DFT results

CuClI (P-1), (100) surface, 12.0 Å film | MVS | WF: 6.57 eV
Co3PtPd (R3m), (11-20) surface, 7.9 Å film | LDA | WF: 4.84 eV
CrNb4Si3, thin (101)-oriented layer, t ≈ 9 Å, outermost Nb atoms replaced with Ta | r²SCAN | WF: 4.24 eV
CuAg2Co2, thin (001)-oriented layer, roughly 11 angstroms thick, using the ordered phase's crystallographic axes, outermost silver atoms replaced by ruthenium | GGA-PBEsol | WF: 5.10 eV
Hf6CN5 (Cmmm, orthorhombic), (010) slab, 20.4 Å thick film | HSE | WF: 1.95 eV
BiMnSe2Br, thin (001)-oriented layer, t ≈ 13 Å, outermost Bi atoms replaced with In | HSE12 (remark: doubtful: this k-mesh is coarse for a metal) | WF: 5.50 eV
LaPd5Ag2 (I4/mmm), (100) surface, 10.4 Å film | AM05 | WF: 3.96 eV
HfPd2Cu, (100) film, about 8 Å thick ({110} on the underlying tetragonal axes), with Ni for the outermost Cu | HSE | WF: 4.16 eV
Sc2Co3Ga (P63/mmc), (10-10) surface, 8.6 Å film | GGA-PBEsol | WF: 3.55 eV
Al3ZnNb2 (P63/mmc, hexagonal), (10-10) slab, 4.4 Å thick film | HSE | WF: 4.37 eV
YLa4Mg5 (P4/mmm, tetragonal), (101) slab, 11.4 Å thick film | r2SCAN+SOC | WF: 2.96 eV
ordered SrMg0.8Zn0.2 (P4/mmm, tetragonal), (101) slab, 11.9 Å thick film | BEEF-vdW | WF: 3.00 eV
Au4Nb (I4/m, tetragonal), (110) slab, 13.5 Å thick film | HSE | WF: 5.13 eV
FeCoScGe2 (I-4m2, tetragonal), (100) slab, 7.7 Å thick film | HSE (remark: doubtful) | WF: 4.39 eV
AuAl (Pnma), (010) surface, 8.8 Å film | MGGAC | WF: 4.33 eV
Ni2Co2Ru (C2/m, monoclinic), (100) slab, 3.6 Å thick film | HSE (remark: doubtful) | WF: 4.31 eV